{"compound": "SnGeSi2O8", "space_group": "No. 143", "method": "revTPSS", "hole effective mass (harmonic mean over directions) [m_e]": 2.522}
{"compound": "InGa2AlO6 (indium gallium aluminum oxide)", "space_group": "No. 8", "method": "DFT-PBE", "average volume per atom [Å³/atom]": 12}
{"compound": "Co-Fe compound CoFe", "space_group": "No. 187", "system": "+6.75% [0001]/[11-20] shear strain", "observed": "unstrained CoFe (Pm-3m): saturation moment per atom = 2.5 μB (0 K)", "method": "DFT-r2SCAN", "remark": "not the ground state", "total magnetic moment per atom [μ_B/atom]": 2.3}
{"compound": "SnGe2SiO8", "space_group": "No. 10", "system": "+1% equibiaxial strain in (001)", "method": "PBE+D3(BJ)", "calculated lowest direct bandgap [eV]": 1.446}
{"compound": "VSn2S6 (vanadium tin sulfide)", "space_group": "No. 164", "method": "DFT (LDA)", "degree of spin polarisation around E_F [%]": 83.64, "largest atomic spin magnetic moment [Bohr magnetons]": 1.012}
{"compound": "Ca2HfNbO6 (calcium hafnium niobium oxide)", "space_group": "No. 123", "method": "MACE-MPA-0 (machine-learned potential)", "ΔH_f [eV/atom]": -3.1}
{"compound": "petedunnite (CaZnSi2O6)", "space_group": "C2/c", "method": "DFT (LDA)", "calculated bandgap energy [eV]": 4.1}
{"compound": "YSc2In2N5 (yttrium scandium indium nitride)", "space_group": "No. 44", "system": "[100] axis strained uniaxially by -0.5%", "method": "DFT-PBE", "CBM effective mass [m_e]": 0.28}
{"compound": "Ge7Si", "space_group": "No. 8", "method": "PBE+D3", "ΔH_f [eV/atom]": 0.0}
{"compound": "GeSi3", "space_group": "No. 8", "system": "-3% equibiaxial strain in (001)", "method": "PBE+rVV10L", "remark": "doubtful: the gap is so narrow that the bands may be crossed or inverted", "calculated lowest direct bandgap [eV]": 0.279}
{"compound": "KBaNiO3", "space_group": "Cmce", "method": "DFT-r2SCAN", "total magnetic moment per atom [μ_B/atom]": 0.0}
{"compound": "ZrVS4 (zirconium vanadium sulfide)", "space_group": "No. 187", "system": "-1% equibiaxial strain in (0001)", "method": "PBE+D3(BJ)", "mean density of states in a window of roughly ±0.2 eV centred on E_F [states/eV per atom]": 0.317, "degree of spin polarisation around E_F [%]": -50.81, "largest atomic spin magnetic moment [Bohr magnetons]": 0.709, "energy relative to the unstrained structure [meV per atom]": 2.360, "average in-plane normal stress (+ tensile, − compressive) [GPa]": -2.040}